At the r2SCAN level, Co2TiP2 (space group P-3m1) shows an E_form of -0.8 eV per atom.

According to HSE06, TaGe (space group P213) (remark: doubtful: it includes the strain energy of another functional's geometry) has an E_form of -0.4 eV per atom.

According to PBEsol, Pb6Se5 (space group C2/m) has an E_form of -0.4 eV per atom.

According to PBEsol, Bi2ZnPd9 (space group P4/mmm) has an E_form of -0.3 eV per atom.

At the rVV10 level, MnMg2Br6 (space group P-31m) shows an E_form of -1.5 eV per atom.

At the r²SCAN+SOC level, ordered Ta0.625Nb0.375C (space group R-3m) (remark: doubtful: it includes the strain energy of another functional's geometry) shows an E_form of -0.7 eV per atom.

At the r2SCAN level, Ru2LiNaO6 (space group C2) shows an E_form of -1.4 eV per atom.

According to r2SCAN, Nb3Sc6Li2NaN12 (space group Fmm2) has an E_form of -1.6 eV per atom.

According to TM, In2HgCu2S5 (space group Cm) (remark: doubtful: it includes the strain energy of another functional's geometry) has an E_form of -0.4 eV per atom.

At the PBEsol level, Al2AuAg3 (space group Amm2) shows an E_form of -0.2 eV per atom.

At the PBEsol level, CoRhNi2Cu3 (space group P21/m) shows an E_form of 0.0 eV per atom.

At the HSE06 level, ZnAgTi4 (space group P4/mmm) (remark: doubtful: it includes the strain energy of another functional's geometry) shows an E_form of -0.1 eV per atom.

According to PET-MAD-S 1.6 (machine-learned potential), SnAuPd4As2 (space group Immm) has an E_form of -0.3 eV per atom.

According to SevenNet-0 (machine-learned potential), In2Mg7 (space group P-31m) has an E_form of 0.0 eV per atom.

At the HSE06 level, NiMnCaP2 (space group I-4m2) (remark: doubtful: it includes the strain energy of another functional's geometry) shows an E_form of -0.5 eV per atom.

At the r²SCAN+rVV10 level, Al6Zn2Ni (space group P-62m) shows an E_form of -0.1 eV per atom.